Al3 Co4 Fe1 (space group P4/mmm, #123), (110) surface plane, t_film = 10.0 Å by r2SCAN => density of states within about 0.2 eV of the Fermi energy 0.407 states/eV per atom, electron spin polarization in an energy window around EF -9.44 %, largest single-site spin moment (m_max) 3.113 μB
C1 Hf2 N2 Nb2 (space group Imm2, #44), (010) surface plane, t_film = 8.9 Å by PBEsol => density of states within about 0.2 eV of the Fermi energy 0.434 states/eV per atom
In1 Mg2 Sn1 Sr1 (space group I4mm, #107), (100) surface plane, t_film = 4.7 Å by r2SCAN => density of states within about 0.2 eV of the Fermi energy 0.500 states/eV per atom
Au2 Ga1 Zr1, film with its surfaces parallel to the (110) planes, thickness ≈ 9 Å, Cu substituted for the outermost Au by r2SCAN => density of states within about 0.2 eV of the Fermi energy 0.573 states/eV per atom
Ca2 Mg1 Rh2 (space group P4/mbm, #127), (100) surface plane, t_film = 13.9 Å by r2SCAN => density of states within about 0.2 eV of the Fermi energy 0.358 states/eV per atom
I1 Pd1 Te1 (space group P4_2/mmc, #131), (001) surface plane, t_film = 5.6 Å by WC => density of states within about 0.2 eV of the Fermi energy 0.673 states/eV per atom
Sr2Ga3 (space group Cmcm), (001) surface, 10.8 Å film by SOGGA => density of states within about 0.2 eV of the Fermi energy 0.671 states/eV per atom
V2Ru2Ga (space group Cmcm), (110) surface, 5.9 Å film by r2SCAN => density of states within about 0.2 eV of the Fermi energy 0.786 states/eV per atom
Ru (space group R-3m, #166) by SG4 => density of states within about 0.2 eV of the Fermi energy 0.860 states/eV per atom, mean Fermi velocity ⟨vF⟩ 5.394 10⁵ m/s
AuSnSb2 (space group I-42d), (110) surface, 4.5 Å film by TASK => density of states within about 0.2 eV of the Fermi energy 0.550 states/eV per atom
Cu4 Ni1 Rh1 (space group P4/mmm, #123) by PBEsol+SOC => density of states within about 0.2 eV of the Fermi energy 0.824 states/eV per atom
FeB4 (space group Pnnm), (001) surface, 7.5 Å film by r2SCAN => density of states within about 0.2 eV of the Fermi energy 0.204 states/eV per atom, electron spin polarization in an energy window around EF -1.25 %, largest single-site spin moment (m_max) 1.186 μB